DFT results

crystal & case & theory & remark & energy change per molecule on reaction of the gas with the uncoated surface (negative if energy is released) [eV] & surface work function prior to functionalisation [eV] \\
\hline
pristine (100) facet of Cu & ordered monolayer of the phosphonic acid C12H11O3P (R-PO(OH)2 → RPO3H* + ½ H2, R = biphenyl-4-yl), 4.51 molecules per nm², 2 per cell & r²SCAN+rVV10 on rev-vdW-DF2 geometries & not checked against measurements & -2.69 & 4.65 \\